First-principles data

According to r²SCAN+rVV10, the reaction Ge2H6(g) → GeH3* + GeH3* (dissociative adsorption) at the two atoms of one dimer (bare Si and bare Si) on otherwise H-covered Si(001)-2×1, with one Ge atom in the nearest like top site that isn't bonded to the site (2.36 nm² cell) (remark: not checked against measurements) has an adsorption energy before reaction (negative if bound) of -0.53 eV and a reaction energy (from the separated reactants to the product) of -2.68 eV.
At the ωB97M-V/SMD//B3LYP-D4 level, the aqueous cleavage of the Si-C bond of Si(OH)F2-CH2SiH3 (a cluster model of SiC or SiCO) by HF2⁻ (3 further explicit waters, etchant at 1 mol/L, associative path) (remark: this method missed its lab check) shows an electronic energy of the third intermediate relative to the separated reactants (adduct) of -69.7 kJ/mol, an electronic energy of the fourth transition state relative to the separated reactants (Si-C breaks and H transfer) of 44.3 kJ/mol and an electronic energy of the product complex relative to the separated reactants of -166.3 kJ/mol.
At the HISS level, the carbon interstitial (C_i) in the vicinity of the SiO2–4H-SiC(1-100) interface (0.2 Å into the 4H-SiC from interface 1, bonded to 1 C + 1 O at charge +2, bonded to 1 C + 1 O + 1 Si at charge -4, Fermi level at the VBM of 4H-SiC, against graphite) (remark: one site in one model; includes a wider rearrangement of the stack; its depth differs with its charge; not checked against measurements) shows a formation energy (charge +2) of -0.55 eV, a formation energy (charge -1) of 4.34 eV and a formation energy (charge -2) of 8.27 eV.
According to transition-state theory with Eckart tunneling on ωB97M-V//ωB97X-D3(BJ), the gas-phase reaction RuCp2 + Si(CH3)(OSiH3)3 → Ru(CH3)Cp + Si(OSiH3)3(cyclo[CHCHCHCHCH]) (second reactant: a molecular model of a methyl; surface modeled: a low-k organosilicate) (remark: not checked against measurements; another of the model's groups binds in the highest saddle, which may lie too low; part of the path wasn't followed, so the barrier may be higher) has a log10 of the reaction probability per collision (100 °C, high-pressure limit) of -53.2, a log10 of the reaction probability per collision (200 °C, high-pressure limit) of -43.4, a log10 of the reaction probability per collision (300 °C, high-pressure limit) of -36.9 and a log10 of the reaction probability per collision (400 °C, high-pressure limit) of -32.4.
According to CCSD(T)//ωB97X-D3(BJ), Br-atom loss on electron ionization of gaseous PtBr2 (products: PtBr⁺ + Br + 2 e⁻) (remark: not checked against measurements) has a thermochemical threshold energy at 0 K of 12.40 eV.
At the r2SCAN level, a-InGaSnO_x (In:Ga:Sn = 1:1:1) (remark: a learned potential made the glass; not checked against measurements) shows a share of Ga atoms with coordination number 4 of 59 %, a share of Ga atoms with coordination number 5 of 38 % and a share of Ga atoms with coordination number 6 of 4 %.
According to r2SCAN, planar-constrained hexagonal h-GaN with 16.7% of the cations replaced by B (pinned to the wurtzite polymorph's (0001) surface mesh, biaxial in-plane strain of +2%, cation disorder from a single Ga40B8N48 SQS) (remark: not checked against measurements) has a lattice constant a of 3.138 Å and a lattice constant c of 5.173 Å.
According to r2SCAN, the Σ31 (7-32)[11-2] symmetric tilt grain boundary in CsCl-type RhAl (remark: not checked against measurements) has a grain boundary energy of 1.636 J/m² and an excess volume per area of 0.43 Å.